r²SCAN+rVV10 predicts that the etch step (*O)2SiF2 + HCl(g) → (*O)SiClF2 + *OH (HCl breaking the Si-O back bond; once the site has reacted with 1 HF) on amorphous SiO₂ with an areal fluorine density of 4.1 atoms/nm² (Si site with initial bond lengths Si-F 1.56, 1.57 Å and Si-O 1.60, 1.60 Å, breaking the 1.60 Å bond, 1.45 nm² cell) (remark: one edge is a state of the slab's back; one patch of a glass that a learned potential made; one site of one small amorphous model; the surface is metastable, as it has a lower form) has a highest occupied level of the slab relative to the vacuum level before reaction of -8.84 eV and a vacuum-referenced lowest unoccupied eigenvalue of the slab prior to the step of -2.33 eV.
r²SCAN on HSE06 geometries predicts that the Ca_Al-Mg_Al associate in wurtzite aluminum nitride (charge +1, spin 3/2, about Cs symmetry, nucleus: Al with 4 N at 1.85 to 1.95 Å, 4.08 Å from the atom with the most spin, mean of 2 alike) (remark: a state with opposed spins is lower; the ground state is unsure) has a ²⁷Al C_Q of 10.3 MHz and a spin density integrated over the atom's Voronoi cell of -0.003 electrons.
optB88-vdW on rev-vdW-DF2 geometries predicts that an ordered monolayer of the phosphonic acid C4H11O3P (R-PO(OH)2 → RPO3H* + ½ H2, R = butyl) on clean θ-TaN(0001) (Ta-terminated) (molecular coverage 3.36 nm⁻², 1 per periodic cell) (remark: this kind of calculation missed its lab check; such changes were mostly too negative; noisy by about 0.05 eV; a packing that reacted further is lower, so the layer may not last) has a ΔWF upon coating of -2.93 eV.
LAK on r²SCAN geometries gives an O atom (bonded to 2 In and 1 Ga at 1.91 to 2.17 Å) in amorphous In-Ga-Zn oxide (In:Ga:Zn = 4:1:1) (defect-free, quenched sample 5) (remark: such values missed their lab check; a learned potential made the glass) a ¹⁷O quadrupolar coupling constant C_Q of 2.96 MHz.